Simulation summary

compound; space group; case; functional; remark; specific surface energy [J/m^2]
trigonal MoV₂CrN₄(112̄0) surface; P3m1, #156; 6.8 Å thick layer; BEEF-vdW; doubtful: it includes the strain energy of another functional's geometry; 2.69
tetragonal Al₅Ni₃PtRu(110) surface; P4mm, #99; 6.3 Å thick layer; PBEsol; -; 1.81
rhombohedral Cr₇Nb₆(101̄1) surface; R3̄m, #166; 4.2 Å thick layer; PBEsol; -; 3.13
orthorhombic In₅Sr(100) surface; Cmmm, #65; 4.7 Å thick layer; HISS; doubtful: it includes the strain energy of another functional's geometry; 0.55
cubic Zn₂IrTi(110) surface; F4̄3m, #216; 6.5 Å thick layer; HISS+SOC; doubtful: it includes the strain energy of another functional's geometry; 1.82
rhombohedral In₄AuSb(112̄0) surface; R3̄m, #166; 9.2 Å thick layer; HSE12s; doubtful: it includes the strain energy of another functional's geometry; 0.43
monoclinic AlPt₆Y₂(001) surface; C2/m, #12; 18.0 Å thick layer; optB88-vdW; doubtful: it includes the strain energy of another functional's geometry; 1.08
tetragonal SnIn₂Ti₅(100) surface; I4/mmm, #139; 6.2 Å thick layer; HSE06; doubtful: it includes the strain energy of another functional's geometry; 1.64
monoclinic Pb₃SSe₂(010) surface; C2/c, #15; 12.8 Å thick layer; r²SCAN; -; 0.33
rhombohedral AlZnCu₂Sc₄(112̄0) surface; R3̄m, #166; 4.6 Å thick layer; PET-MAD-S 1.6 (machine-learned potential); -; 1.40
monoclinic cadmium stannate(110) surface; C2/m, #12; 12.5 Å thick layer; PBEsol; doubtful: the cells may differ in a second way, such as a distortion that only some of them made, so their differences needn't come from the stated change; 0.54
tetragonal W₃Ta₂(110) surface; P4/mmm, #123; 9.0 Å thick layer; r²SCAN; -; 3.18